Computed values

Formula  Space group  System  Functional  Remark  Result
OSZn₂  No. 122  (1 1 0) surface, thickness t = 8.7 Å  rMS-RPBEl  -  computed lowest direct bandgap 1.914 eV
Pd₂Si₂Y  No. 139  -  rSCAN  -  D(E) averaged from about 0.4 eV below to about 0.4 eV above EF 0.471 states/eV per atom
Br₂CaH₄O₂  No. 12  -  DFT-PBEsol  -  average nearest-neighbor distance around Br (CN = 2) 2.286 Å
CrHf₄N₄  No. 87  -  DFT-HSE06  doubtful: it includes the strain energy of another functional's geometry  formation energy per atom -1.38 eV per atom
BaLaSr₂Zn  No. 63  -  SevenNet-l3i5 (machine-learned potential)  -  bulk modulus B0 18 GPa
RhSbZn  No. 216  Bi on the Sb site, 1 out of 8  rMS-RPBEl  doubtful: it includes the strain energy of another functional's geometry  ΔE_sub 0.72 eV
Fe₂Pd₃Pt₃  No. 69  -  EAM (force field)  not the ground state  shear sound speed (polycrystalline) 2.165 km s⁻¹; θD from elastic constants 302.6 K
CaO₆V₂  No. 12  Ta on the Ca site, with 25% tantalum  DFT-PBEsol  doubtful: the cells may differ in a second way, such as a distortion that only some of them made, so their differences needn't come from the stated change  lattice constant a 10.65 Å; unit cell dimension b 3.498 Å; unit cell dimension c 7.184 Å; ΔV/V (per-atom volumes) -0.007 %